First-principles data

Task: estimate the r2SCAN meta-GGA result for C at the Al position (CAl) in orthorhombic Re3Al in #63 (1 out of 6).
Answer: ΔE_sub 2.95 eV

Task: estimate the SevenNet-l3i5 (machine-learned potential) result for Mo substituting for Ti (site 1 of 2) in Ti3NbSi8 in Cm (1 in 6).
Answer: ΔE_sub 0.34 eV

Q: What does DFT-LDA give for Hf substituting for Mo in MoCrC2 in P63/mmc (1 in 8) (remark: doubtful: it includes the strain energy of another functional's geometry)?
A: The ΔE_sub is 0.34 eV.

Q: What does GGA-PBEsol give for C at the N position (CN) (next to 4 Nb and 2 Ta) in orthorhombic Ta2NbN3 in #38 (1 out of 15)?
A: The ΔE_sub is 1.94 eV.